First-principles data

With RPBE//r²SCAN+rVV10, we obtain for the reaction I* + H* → HI(g) (recombinative desorption) at two top atoms that surface each other across a trough (Si-I and Si-H) on otherwise hydrogen-covered silicon (110) surface (A = 1.25 nm² per surface cell) (remark: r2SCAN+rVV10 missed its lab check on barriers; no saddle was found) an Ea of 2.57 eV. With rev-vdW-DF2//r²SCAN+rVV10, we obtain for the reaction HCOOH → CH2O2(CH3)* (in which the surface's Si-C bond parts, with what it took from the surface in brackets) on methylated amorphous SiO₂ with 2.8 Si-CH₃/nm² and 1.4 OH/nm² (model of SiOCH) (A = 1.45 nm² per cell) (remark: r2SCAN+rVV10 missed its lab check on barriers; one patch of a glass that a learned potential made; the slab may have a lower form) a barrier height measured from the adsorbed state of 3.11 eV and an apparent activation energy relative to the separated reactants of 2.38 eV.